transition-state theory on ωB97M-V//r²SCAN+rVV10 gives tricarbonyl(trimethylenemethane)ruthenium adsorbed on a full inhibitor layer of 1,3-dimethylimidazol-2-ylidene (bound by IMe + H* → C5H9N2*; 0.7 per nm²) on methylated amorphous SiO2 with 2.8 × 10¹⁴ Si-CH3/cm² and 1.4 × 10¹⁴ OH/cm² (SiOCH model) (1.45 nm² supercell, gas pressure 10 Pa) (remark: not checked against measurements; one patch of a glass that a learned potential made; the slab may have a lower form; with estimated vibrations) a log10 of the equilibrium fractional coverage of the molecular (non-dissociated) precursor state at 250 °C, ignoring its reactions of -8.8.
transition-state theory on optB88-vdW//r²SCAN+rVV10 gives MoCl5 adsorbed on a full inhibitor layer of trichloro(propyl)silane (bound by Si(nPr)Cl3 + H* → SiC3H7Cl2* + HCl; 2.6 per nm²), less one molecule per cell, on a-Si3N4 slab terminated by NH2 (4.3 nm⁻²) and NH (4.3 nm⁻²) (1.16 nm² supercell, gas pressure 10 Pa) (remark: not checked against measurements; one patch of a glass that a learned potential made; the slab has a lower form; with estimated vibrations) a log10 of the equilibrium fractional coverage of the molecular (non-dissociated) precursor state at 400 °C, ignoring its reactions of -9.2.
transition-state theory on rev-vdW-DF2//r²SCAN+rVV10 gives (cyclopentadienyl)tris(dimethylamido)zirconium adsorbed on a full inhibitor layer of aniline (bound by aniline → C6H6N* + ½ H2; 2.0 per nm²), less one molecule per cell, on bare W(110) (1.48 nm² cell, gas at 10 Pa) (remark: not checked against measurements; with estimated vibrations) a log10 of the equilibrium fractional coverage of the molecular (non-dissociated) precursor state at 250 °C, ignoring its reactions of -7.3.